Computed values

With HISS, we obtain for monoclinic VZrO4 in No. 7 a magnetization M of 0.17 μB/atom.
Calculations on NbAgCo3Ni in R3m (+1.5% biaxial strain in the (0001) plane) with hybrid DFT (HSE06) (remark: doubtful: the cells may be in different spin or electronic states, so their differences needn't come from the stated change) yield a magnetization M of 0.83 μB/atom.
With HISS, we obtain for Ba3Mn2O5 in Immm (remark: not the ground state) a magnetization M of 0.66 μB/atom.
With HSEsol, we obtain for tetragonal Ga2NiFe5 in No. 139 (remark: doubtful: the cell isn't fully relaxed) a magnetization M of 1.84 μB/atom.